DFT results

Calculations on the etch step (*O)3SiF + HF(g) + H2O(g) → (*O)2SiF2 + *OH + H2O(g) (HF breaking the Si-O back bond, with H2O as the proton's relay) on low-cristobalite SiO$_{2}$(101) with 4.9 NH$_{2}$ per square nanometre (lateral cell size: 1.63 nm²) with HSE06-D3(BJ)//r²SCAN+rVV10 (remark: not checked against measurements; a better way to the gas may need less; the surface is metastable, as it has a lower form) yield an E$_{des}$ of the gaseous product of 0.46 eV.
Calculations on the etch step (*N)2(*NH)SiF + HF(g) + H2O(g) → (*N)(*NH)SiF2 + *NH + H2O(g) (HF breaking the Si-N back bond (to *N), with H2O as the proton's relay) on β-Si$_{3}$N$_{4}$(0001) terminated with 6.0 NH$_{2}$/nm² and 6.0 NH/nm² (in-plane supercell area: 1.50 nm2) with HSE06-D3(BJ)//r²SCAN+rVV10 (remark: not checked against measurements; a better way to the gas may need less) yield an energy to desorb the gaseous product of 0.44 eV.